Simulation summary

Within PET-OMat-S (machine-learned potential), orthorhombic LaZnGa (Ima2) is found to have a frequency of the lowest Γ-point optical mode (negative values denote imaginary frequencies) of 64.91 1/cm.
CoAl5 (P4/mmm) was studied in EAM (force field), where its frequency of the lowest Γ-point optical mode (negative values denote imaginary frequencies) equals 85.65 1/cm.
Within PET-MAD-S 1.6 (machine-learned potential), rhombohedral B7Bi3As2Sb2 (R3m) is found to have a frequency of the lowest Γ-point optical mode (negative values denote imaginary frequencies) of 42.03 1/cm.
orthorhombic Sc2HfNiCu2Al3 (Amm2) was studied in PET-OMat-S (machine-learned potential), where its frequency of the lowest Γ-point optical mode (negative values denote imaginary frequencies) equals 109.1 1/cm.
rhombohedral Cd5Zn2Se3Te4 (R3m) was studied in PBEsol, where its frequency of the lowest Γ-point optical mode (negative values denote imaginary frequencies) equals 17.09 1/cm.
Within PET-OMAD-S (machine-learned potential), trigonal HfTa2SiC4 (P3m1) is found to have a frequency of the lowest Γ-point optical mode (negative values denote imaginary frequencies) of 51.98 1/cm.
Within MACE-MPA-0 (machine-learned potential), Cu4Hg2SnGeO8 (Amm2) is found to have a frequency of the lowest Γ-point optical mode (negative values denote imaginary frequencies) of -56.37 1/cm.
hexagonal Zr5Bi4 (P6_3/mcm) was studied in PET-MAD-S 1.6 (machine-learned potential), where its frequency of the lowest Γ-point optical mode (negative values denote imaginary frequencies) equals 44.73 1/cm.
tetragonal Hg2PoTe (P4/mmm) (uniaxial [110] strain of +1%) was studied in HSE06, where its frequency of the lowest Γ-point optical mode (negative values denote imaginary frequencies) equals 18.21 1/cm.
Within SevenNet-l3i5 (machine-learned potential), orthorhombic Ag3CuSn2 (Amm2) is found to have a frequency of the lowest Γ-point optical mode (negative values denote imaginary frequencies) of 22.68 1/cm.
rhombohedral InAlZnO4 (R3m) (lattice parameters set to InGaZnO4 values) was studied in PBEsol, where its frequency of the lowest Γ-point optical mode (negative values denote imaginary frequencies) equals 94.12 1/cm, its average high-frequency dielectric constant equals 4.209 and its mean long-wavelength refractive index equals 2.052.
Within HSE06, tetragonal ordered Hf0.5Zr0.5TiNiRu (P-4m2) is found to have a frequency of the lowest Γ-point optical mode (negative values denote imaginary frequencies) of 26.86 1/cm.
Fe3Co4Ga (P4/mmm) was studied in PET-OMat-S (machine-learned potential), where its frequency of the lowest Γ-point optical mode (negative values denote imaginary frequencies) equals 141.2 1/cm.
Within rev-vdW-DF2, monoclinic TiPtS3Se (Pm) is found to have a frequency of the lowest Γ-point optical mode (negative values denote imaginary frequencies) of 110.3 1/cm.
Within HSE12s, tetragonal Zr2WC2 (P4/mbm) is found to have a frequency of the lowest Γ-point optical mode (negative values denote imaginary frequencies) of 112.8 1/cm.
orthorhombic PtGeTe (Pca2_1) was studied in MACE-MPA-0 (machine-learned potential), where its frequency of the lowest Γ-point optical mode (negative values denote imaginary frequencies) equals 74.41 1/cm.